NbWSe2Te2 in P3m1, neutral Se-on-W antisite, 24-atom cell by rev-vdW-DF2 -> average outward breathing displacement of the defect's nearest neighbours 0.171 Å, maximum displacement of a host atom from its unrelaxed position 0.248 Å
AlBNP in P3m1, neutral B-on-P antisite, under -1% of biaxial strain in the (0001) plane (on the ordered crystal's own axes), 36-atom cell by PBE -> average outward breathing displacement of the defect's nearest neighbours -0.103 Å, maximum displacement of a host atom from its unrelaxed position 0.255 Å
Zr2CS MAX phase in P63/mmc, neutral Zr vacancy, 32-atom cell by r2SCAN -> average outward breathing displacement of the defect's nearest neighbours 0.124 Å, maximum displacement of a host atom from its unrelaxed position 0.124 Å
TiMo3N4 in P63/mmc, neutral missing N atom (V_N) (next to 6 Mo), 32-atom host supercell by PBEsol -> average outward breathing displacement of the defect's nearest neighbours 0.035 Å, maximum displacement of a host atom from its unrelaxed position 0.037 Å
pyrite-type PtSb2 in Pa-3, neutral Sb vacancy, 24-atom cell by r2SCAN -> average outward breathing displacement of the defect's nearest neighbours -0.022 Å, maximum displacement of a host atom from its unrelaxed position 0.279 Å
HfTi in Cm, neutral missing Ti atom (V_Ti) (site 1 of 3), 36-atom host supercell by PBEsol -> average outward breathing displacement of the defect's nearest neighbours -0.041 Å, maximum displacement of a host atom from its unrelaxed position 0.343 Å
InGaAl2O6 in R3, neutral missing In atom (V_In), 40-atom host supercell by PBEsol -> average outward breathing displacement of the defect's nearest neighbours 0.090 Å, maximum displacement of a host atom from its unrelaxed position 0.367 Å
Na2MgZnAs2 in P-4m2, neutral Na on the Mg site (Na_Mg), biaxially strained by -2% in the (001) plane, cell of 24 atoms by PBEsol -> average outward breathing displacement of the defect's nearest neighbours 0.028 Å, maximum displacement of a host atom from its unrelaxed position 0.077 Å